Simulation summary

amorphous indium gallium zinc oxide with an atomic ratio of In:Ga:Zn = 1:3:2, O atom (neighbours Ga at 1.82 Å (which has 4 O), Zn at 1.90 Å (4 O), In at 2.18 Å (5 O); 3.05 Å from the defect) at an O vacancy (charge 0; the missing O was bonded to 2 Ga and 1 Zn; nearest metals Ga at 1.7 Å, Ga at 1.7 Å, Zn at 2.8 Å, Ga at 3.2 Å and Ga at 3.3 Å); r2SCAN with half a core hole (remark: such values missed their lab check; a learned potential made the glass); chemical shift of the O K absorption edge onset vs. the same atom with the defect absent -0.05 eV; defect-induced shift of the same atom's O K-edge absorption centroid 0.01 eV
a-GaZnO (Ga:Zn = 5:1), O atom (neighbours Ga at 1.84 Å (which has 4 O), Ga at 1.95 Å (4 O), Ga at 2.09 Å (4 O); 1.99 Å from the defect) at an O vacancy (charge +2; the missing O was bonded to 3 Ga; nearest metals Ga at 1.7 Å, Ga at 2.4 Å, Ga at 2.7 Å, Ga at 2.9 Å and Ga at 3.2 Å); LAK with a full core hole on r2SCAN geometries (remark: such values missed their lab check; a learned potential made the glass); chemical shift of the O K absorption edge onset vs. the same atom with the defect absent -0.19 eV; defect-induced shift of the same atom's O K-edge absorption centroid -0.55 eV
amorphous Ga-Zn oxide (Ga:Zn = 1:5), O atom (of a hydroxyl; neighbours Zn at 1.98 Å (which has 4 O), Zn at 2.07 Å (5 O), Zn at 2.40 Å (5 O); H at 0.977 Å; 0.98 Å from the defect) at interstitial H (charge +1; as a hydroxyl; nearest metals Zn at 2.4 Å, Zn at 2.5 Å, Zn at 2.6 Å, Zn at 2.8 Å and Zn at 2.8 Å); r2SCAN with a full core hole (remark: such values missed their lab check; a learned potential made the glass); chemical shift of the O K absorption edge onset vs. the same atom with the defect absent 1.54 eV; defect-induced shift of the same atom's O K-edge absorption centroid 0.72 eV
a-InGaO (In:Ga = 1:2), O atom (neighbours Ga at 1.90 Å (which has 5 O), In at 2.04 Å (6 O), In at 2.07 Å (5 O); 3.62 Å from the defect) at an O vacancy (charge 0; the missing O was bonded to 1 In and 2 Ga; nearest metals Ga at 1.4 Å, Ga at 2.0 Å, In at 2.1 Å, Ga at 3.4 Å and Ga at 3.4 Å); r2SCAN with a full core hole (remark: such values missed their lab check; a learned potential made the glass); chemical shift of the O K absorption edge onset vs. the same atom with the defect absent -0.24 eV; defect-induced shift of the same atom's O K-edge absorption centroid 0.45 eV
a-GaZnO (Ga:Zn = 1:1), O atom (neighbours Ga at 1.82 Å (which has 4 O), Zn at 1.89 Å (3 O), Ga at 1.89 Å (4 O); 2.89 Å from the defect) at an O vacancy (charge +2; the missing O was bonded to 2 Ga and 2 Zn; nearest metals Ga at 1.9 Å, Zn at 2.2 Å, Zn at 2.3 Å, Ga at 3.3 Å and Zn at 3.6 Å); r2SCAN with a full core hole (remark: such values missed their lab check; a learned potential made the glass; includes a lasting rearrangement of the glass); chemical shift of the O K absorption edge onset vs. the same atom with the defect absent -0.02 eV; defect-induced shift of the same atom's O K-edge absorption centroid -0.21 eV
amorphous In-Zn oxide (In:Zn = 1:1), O atom (neighbours Zn at 1.95 Å (which has 4 O), Zn at 1.96 Å (4 O), In at 2.10 Å (3 O), In at 2.51 Å (5 O); 2.86 Å from the defect) at an O vacancy (charge 0; the missing O was bonded to 1 In and 2 Zn; nearest metals In at 1.2 Å, Zn at 1.8 Å, Zn at 1.8 Å, In at 3.4 Å and Zn at 3.5 Å); r2SCAN with half a core hole (remark: such values missed their lab check; a learned potential made the glass); chemical shift of the O K absorption edge onset vs. the same atom with the defect absent 0.33 eV; defect-induced shift of the same atom's O K-edge absorption centroid -0.23 eV
amorphous indium gallium zinc oxide with an atomic ratio of In:Ga:Zn = 2:1:2, O atom (neighbours Zn at 1.95 Å (which has 4 O), Ga at 2.15 Å (5 O), In at 2.18 Å (6 O), In at 2.24 Å (6 O); 3.5 Å from the defect) at an O vacancy (charge 0; the missing O was bonded to 2 Ga and 1 Zn; nearest metals Ga at 1.3 Å, Zn at 1.9 Å, Ga at 2.7 Å, Zn at 2.8 Å and In at 3.4 Å); r2SCAN with half a core hole (remark: such values missed their lab check; a learned potential made the glass; includes a lasting rearrangement of the glass); chemical shift of the O K absorption edge onset vs. the same atom with the defect absent 0.08 eV; defect-induced shift of the same atom's O K-edge absorption centroid -0.19 eV
amorphous indium gallium zinc oxide with an atomic ratio of In:Ga:Zn = 1:2:1, O atom (neighbours Ga at 1.85 Å (which has 4 O), Ga at 2.08 Å (5 O), In at 2.12 Å (5 O); 2.16 Å from the defect) at an O vacancy (charge +2; the missing O was bonded to 1 In and 3 Ga; nearest metals In at 2.0 Å, Ga at 2.3 Å, Ga at 2.3 Å, Ga at 2.6 Å and Ga at 3.4 Å); r2SCAN with half a core hole (remark: such values missed their lab check; a learned potential made the glass; includes a lasting rearrangement of the glass); chemical shift of the O K absorption edge onset vs. the same atom with the defect absent -0.59 eV; defect-induced shift of the same atom's O K-edge absorption centroid -0.47 eV